polar o-phase HfO2 (Pca2_1) doped with Ca on 3.12% of cation sites, with 1.56% of the O sites vacant for charge compensation and a further 3.12% vacant uncompensated, σ = 0, Hf31CaO61 SQS (one configuration), homogeneous P reversal through P4_2/nmc
functional: r2SCAN+rVV10
remark: this method missed its lab check; probably an upper bound; real films switch at far lower fields
intrinsic coercive field from the path's steepest slope (forward): 14.2 MV/cm
intrinsic coercive field from the path's steepest slope (backward): 11.7 MV/cm

Si adatom on single-layer 1T-PtS2
functional: transition-state theory on rev-vdW-DF2 with r2SCAN+rVV10's prefactor
remark: the same calculation in r2SCAN+rVV10 missed its lab check on barriers
rate per path of hopping in the easiest direction (25 °C): 6.9e+08 s⁻¹
rate per path of hopping in the easiest direction (100 °C): 4e+09 s⁻¹
rate per path of hopping in the easiest direction (250 °C): 3e+10 s⁻¹
rate per path of hopping in the easiest direction (400 °C): 9.1e+10 s⁻¹

gas-phase reaction Ru(C2H5)Cp(CO)2 + Si(OH)(OSiH3)3 → Ru(C2H5)(OH)(CO)2 + Si(OSiH3)3(cyclo[CHCHCHCHCH]), second reactant: a molecular model of a lone silanol; surface modeled: silica
functional: transition-state theory with Eckart tunneling on PBE0-D3(BJ)//ωB97X-D3(BJ)
remark: not checked against measurements; another of the model's groups binds in the highest saddle, which may lie too low
log10 of the rate constant in cm³ molecule⁻¹ s⁻¹ (100 °C, high-pressure limit): -45.8
log10 of the rate constant in cm³ molecule⁻¹ s⁻¹ (200 °C, high-pressure limit): -38.8
log10 of the rate constant in cm³ molecule⁻¹ s⁻¹ (300 °C, high-pressure limit): -35.1
log10 of the rate constant in cm³ molecule⁻¹ s⁻¹ (400 °C, high-pressure limit): -32.5

(111) surface of aluminum, initially bare, with 3.6 fluorine atoms added per square nanometer, recoil ejection of AlF from the surface, AlF pushed outward along the surface normal as a whole, 3 Al-Al and 2 Al-F bonds to the substrate, Al 1.57 Å under the highest atom, 0.83 nm² surface cell, 0 K
functional: r2SCAN molecular dynamics
remark: not checked against measurements
outward kinetic energy left to the AlF once it has escaped (estimated after a recoil of 5.645 eV): 0.18 eV

initially bare monoclinic HfO2(-111), then modified (O replaced by 2 Cl: 1.5 per nm²), recoil ejection of HfCl from the surface, kick along the outward normal to the group HfCl as a whole with ligands that it shared with its neighbours, which has 6 Hf-O, 1 Hf-Cl and 1 Cl-Hf bonds to the surface and whose Hf lies 2.49 Å below the highest atom, 1.31 nm² cell at 0 K
functional: r2SCAN molecular dynamics
remark: not checked against measurements
outward kinetic energy left to the HfCl2O2 once it has escaped (estimated after a recoil of 24.13 eV): 0.60 eV
outward kinetic energy left to the HfCl2O2 once it has escaped (estimated after a recoil of 25.92 eV): 2.84 eV
outward kinetic energy left to the HfCl2O2 once it has escaped (estimated after a recoil of 30.54 eV): 6.34 eV

rutile SnO2(110) with 3.1 H/nm² adsorbed on the clean surface, reaction 1/2 H2(g) → H(surface), periodic surface cell, 1.29 nm² in area
functional: r2SCAN+rVV10
remark: not checked against measurements; a rebuilt layer, which a real surface needn't reach; electrons probably enter the slab's conduction band, so it's sensitive to the cell and method; sensitive to the slab's thickness
mean reaction energy (from zero up to this coverage): -0.94 eV
mean reaction energy (from 1.6 per nm² up to this coverage): -0.80 eV

the second intermediate in the aqueous cleavage of the Si-N bond of Si(NHSiH3)2(NH2)-NHSiH3 (a cluster model of silicon nitride) by HF, 3 further explicit waters, etchant at 1 mol/L, associative path; at this point: adduct
functional: B3LYP-D4/C-PCM
Si-N distance (bond to the leaving group): 1.722 Å
angle between the new bond and the bond to the leaving group: 90 degrees

Ti2AlC [P63/mmc], argon interstitial migration, via a kick-out step in which Ar replaces a lattice Al atom
functional: PBEsol on rescaled r2SCAN geometries
remark: not checked against measurements; one hop wasn't confirmed by a DFT saddle, so a barrier may be higher; a lower path may have been missed
migration barrier for diffusion within the (001) plane (without zero-point energy): 0.68 eV
migration barrier for diffusion within the (001) plane (with zero-point energy from r2SCAN): 0.66 eV